First-principles data

Q: What does LAK on r2SCAN geometries give for an O atom (bonded to 3 In; 3.77 Å from the defect) at interstitial H (charge +1; as a hydroxyl; nearest metals In at 2.4 Å, Zn at 2.5 Å, Zn at 2.6 Å, In at 2.6 Å and Ga at 2.7 Å) in amorphous InGaZnO4 (remark: such values missed their lab check; a learned potential made the glass; the sign means little, as η is near 1)?
A: The oxygen-17 quadrupolar coupling C_Q is -4.06 MHz.